HSE12s gives Si$_{5}$C$_{3}$ (R3m) (-1% uniaxial strain along [0001]) a calculated E$_{gap}$ of 0.00 eV.
r²SCAN gives Y$_{2}$SeS (R3m) a lowest q = 0 optical phonon frequency ν$_{opt}$ (minus sign if imaginary) of 137.6 cm⁻¹.
r²SCAN+rVV10 gives Mo4Se7S (Cm) a formation energy per atom of -0.68 eV per atom.
r²SCAN predicts that Zn6S3TeSe2 (C2) has a formation energy per atom of -0.84 eV per atom.
r²SCAN+D3(BJ)-ATM predicts that TiAgKF$_{6}$ (P312) has a calculated E$_{gap}$ of 2.92 eV.
r²SCAN predicts that OsCs$_{2}$O$_{2}$F$_{4}$ (C2/m) (remark: doubtful) has a m$_{e}$* of 4.31 m_e.
PET-OMat-S (machine-learned potential) gives Ir$_{7}$Ti (Fm$\bar{3}$m) (+2% biaxial strain in the (001) plane) a lowest q = 0 optical phonon frequency ν$_{opt}$ (minus sign if imaginary) of 83.48 cm⁻¹.
PET-MAD-S 1.6+D3(BJ) (machine-learned potential) gives LuYLiF$_{7}$ (Amm2) a V/N of 16.2 Å³/atom.
revTPSS gives Al$_{2}$SeS (P2/m) a m$_{e}$* of 1.12 m_e.
LDA gives VSn2S3Se3 (R3) a calculated E$_{gap}$ of 0.00 eV.
PBEsol gives RhTiHf$_{2}$ (P4/mmm) (on the lattice of Hf2MnRh) a N(E) within ~0.2 eV of E$_{F}$ of 1.173 states/eV per atom and an average Fermi velocity of 3.119 10⁵ m/s.
vdW-DF-cx predicts that Cs2SeS2 (Cmc21) has a V/N of 33.2 Å³/atom.
PBEsol predicts that K$_{3}$Br$_{2}$ClF$_{6}$ (C2/m) has a D$_{calc}$ of 2.566 g/cm^3, a mean NN distance of 2.119 angstrom, a unit-cell edge length a of 7.452 angstrom, a b-axis lattice constant of 12.91 angstrom, a c lattice constant of 5.916 angstrom and a lattice parameter β (conventional cell) of 104.1 degrees.
vdW-DF predicts that IrLaCa$_{2}$Sr (P4/mmm) has a N(E) within ~0.2 eV of E$_{F}$ of 0.682 states/eV per atom.
PET-OMat-S (machine-learned potential) gives Ag$_{2}$Au$_{2}$CaSr (C2/m) a V/N of 25.0 Å³/atom.
PET-OMAD-S (machine-learned potential) predicts that Cu$_{2}$AgMg$_{3}$ (P4/mmm) has a formation energy per atom of -0.12 eV per atom.
PBEsol predicts that ZnTa$_{2}$O$_{6}$ (zinc tantalate) (Imm2) has a lowest q = 0 optical phonon frequency ν$_{opt}$ (minus sign if imaginary) of 88.36 cm⁻¹, a relative permittivity ε$_{r}$ (electronic contribution, averaged over directions) of 5.665, a mean κ$_{lat}$ (T = 300 K) of 4.964 W/m·K, an average κ$_{L}$ at 300 K (isotopically pure) of 4.976 W/m·K and a n$_{∞}$ (orientational average) of 2.380.
r²SCAN gives Hg2BeSSe2 (P3m1) (remark: without LO-TO splitting) a highest phonon wavenumber at q = 0 (without LO–TO splitting) of 603 cm⁻¹.
r²SCAN predicts that GaGeO$_{3}$ (P$\bar{3}$1m) (-2.4% uniaxial strain along [11-20]) has an E$_{strain}$ of 5.233 meV per atom and an axial stress under uniaxial loading (tensile positive) of -5.553 GPa.
PBEsol predicts that HfNiAl5 (P4/mmm) (remark: without LO-TO splitting) has a highest phonon wavenumber at q = 0 (without LO–TO splitting) of 375 cm⁻¹.
HISS+SOC gives Ba2HgS2Br2 (C2/m) (remark: doubtful) a harmonic mean of the directional hole effective masses of 1.568 m_e.
TASK gives AlPtHfLi (F$\bar{4}$3m) a m$_{e}$* of 1.43 m_e.
r²SCAN gives CoYSi (P4/nmm) a V/N of 17.3 Å³/atom.
rev-vdW-DF2 gives Bi$_{3}$CaSr (C2/c) a N(E) within ~0.4 eV of E$_{F}$ of 0.413 states/eV per atom.
r²SCAN-L gives HgCd$_{3}$SSe$_{3}$ (Pm) a formation energy per atom of -0.58 eV per atom.
PBEsol gives Rh$_{4}$Zr$_{4}$Zn$_{3}$Mg (I4mm) (-2.4% uniaxial strain along [001], other dimensions held) (remark: without LO-TO splitting) a highest phonon wavenumber at q = 0 (without LO–TO splitting) of 337 cm⁻¹.
PBEsol predicts that Zn$_{2}$Cd$_{3}$STe$_{4}$ (Imm2) has a formation energy per atom of -0.42 eV per atom.
LDA predicts that BaAu2SiTe3Se (P1) has a calculated E$_{g}$^dir of 0.592 eV.
r²SCAN gives Cu$_{3}$AgPt$_{2}$ (P4/mmm) a ρλ along the c-axis of 10.61 10⁻¹⁶ Ω m².
r²SCAN predicts that VHf$_{2}$N$_{3}$ (Immm) has a lowest q = 0 optical phonon frequency ν$_{opt}$ (minus sign if imaginary) of 138.4 cm⁻¹.
PBEsol gives AlCoIrTi (F$\bar{4}$3m) (at 16 GPa) a net spin moment of 0.25 μB per atom.
MN12-SX gives TaK$_{3}$S$_{2}$Se$_{2}$ (Fmm2) (on the lattice of Rb3TaS2Se2) a calculated E$_{gap}$ of 2.94 eV.